SiS2(010) deposited on ScVO4(101) / r2SCAN+rVV10 with HSE06 band edges / valence-band offset (SiS2 minus ScVO4): 0.30 eV / conduction-band offset (SiS2 minus ScVO4): 0.03 eV